Computed values

r²SCAN+rVV10 with HSE06 band edges predicts that the AgScO<sub>2</sub>(0001)/ZnO(0001)A heterojunction has a valence offset (film less substrate) of 0.240 eV and a conduction offset (film less substrate) of 1.24 eV.
DFT (PBEsol) gives As2 Pd2 Pr1 (#139) a formation energy of -0.90 eV per atom.
r²SCAN+rVV10 gives TiSi(001)/VP(10-10) a work of separation of 2.25 J/m², a shortest distance across of 2.20 Å and a contact potential of -0.916 eV.
r²SCAN+rVV10 predicts that Mo<sub>2</sub>C(010)/CaMg<sub>2</sub>Sb<sub>2</sub>(0001) (remark: this method failed a lab check: work of separation) has a work of separation of 2.08 J/m².
r²SCAN+rVV10 gives Fm-3m Al(110) on Fd-3m LaRu2(110), fit 4 a work of separation of 4.05 J/m², a shortest distance across of 2.39 Å and a contact potential of 0.597 eV.
r2SCAN meta-GGA gives amorphous B1O1.09N0.27 on GaN (remark: a learned potential made the glass) an insulator density of 1.68 g/cm³ and an insulator's optical permittivity of 2.23.
r²SCAN+rVV10 gives monolayer PtS2 on Ni(111) a unrelaxed work of separation of 1.76 J/m², a spacing of 1.98 Å, a work function of the contact of 5.03 eV and a change of vacuum level on adding the sheet of 0.318 eV.
r²SCAN+rVV10 with HSE06 band edges predicts that I41/a CaZnF4(001) on I-4 Cu2ZnSnS4(001), fit 2 has a valence offset (film less substrate) of -5.05 eV and a conduction offset (film less substrate) of 1.44 eV.